Simulation summary

[hybrid DFT (HSE06)] cubic In2O3, Ru dopant on an In site (Ru_In), charge +1, spin 1, on the In site with 6 O at a mean 2.18 Å, about Ci symmetry, nucleus: Ru with 6 O at 1.97 to 2.05 Å, part of the defect and with the most spin (remark: not checked against measurements): quadrupole coupling eQVzz/h of ¹⁰¹Ru = 156 MHz, field-gradient asymmetry η = 0.14